DFT results

orthorhombic SrZnGa$_{2}$Sn (space group Imm2) by GGA-PBEsol -> E$_{form}$ -0.39 eV atom⁻¹
rhombohedral BeCd$_{2}$ZnS$_{4}$ (space group R3m) by GGA-PBEsol -> E$_{form}$ -0.69 eV atom⁻¹
monoclinic Zr$_{2}$WCr$_{2}$Mo (space group C2/m) by rSCAN (remark: doubtful: it includes the strain energy of another functional's geometry) -> E$_{form}$ 0.04 eV atom⁻¹
orthorhombic TiTaNi$_{2}$Al$_{2}$Si$_{2}$ (space group Pmm2) by r²SCAN -> E$_{form}$ -0.33 eV atom⁻¹